First-principles data

Within BLYP, ordered Sc0.5Al0.5N in C2/m (remark: doubtful: the cell and its end members may not have kept one structure) is found to have an energy of mixing from AlN and ScN in the P63mc structure of 150.5 meV/atom.